First-principles data

compound	space group	method	energy of formation [eV per atom]
K2CeAg2Se4	No. 12	r2SCAN+rVV10	-1.25
Sc2Cr2C3	No. 12	r2SCAN	-0.41
SrScZrPt2	No. 119	r2SCAN	-0.97
Hf2AlBi3	P-4m2	r2SCAN	-0.18
Tl2Hg2PdBr8	C2/m	r2SCAN+rVV10	-0.66
Ca4CuGa	No. 97	r2SCAN	-0.17
Tm3Cu4Si4	Immm	r2SCAN	-0.69
Ti2Pt2Ag	No. 127	r2SCAN	-0.74
Co3TeI7	No. 1	r2SCAN+U+rVV10	-0.09
Tl3PbIn3I8	R-3m	r2SCAN+rVV10	-0.60
CaAgGa2Al	No. 119	r2SCAN	-0.40
Li3Ca2USe6	No. 12	r2SCAN	-1.73
Ca2ZnGa7	No. 115	r2SCAN	-0.43
BeRe2O8 (beryllium perrhenate)	No. 164	r2SCAN+rVV10	-1.86
Ca6Co2Sn7	C2/m	r2SCAN	-0.55
Sr2LaPt9	No. 166	r2SCAN	-0.88
Ca3Pd5Ga2	No. 127	r2SCAN	-0.72
Mo2IrB2	P4/mbm	r2SCAN	-0.41
Rh5Te8	P-3m1	r2SCAN	-0.43
VNiIrGa	No. 119	r2SCAN	-0.48
Sc2MgRh4Ga	No. 166	r2SCAN	-0.94
Ni5Rh5Pt2	No. 12	r2SCAN	-0.01
Hf3MnAl3Ge2	P-62m	r2SCAN	-0.50
CaMgTe2	No. 59	r2SCAN+rVV10	-1.44
V4Rh4Ir5	I4/m	r2SCAN	-0.45
Zr4C2SbAs	No. 187	r2SCAN	-1.02
Y2InBi	No. 63	r2SCAN+rVV10	-0.86
SrMgPd	No. 62	r2SCAN	-0.54
Rb2TiCl5F	No. 107	r2SCAN+rVV10	-2.41
La3Mg3Pt2In	P-62m	r2SCAN	-0.77
Tl2HgTeSe	No. 11	r2SCAN+rVV10	-0.32
HfCrAl5	No. 123	r2SCAN	-0.22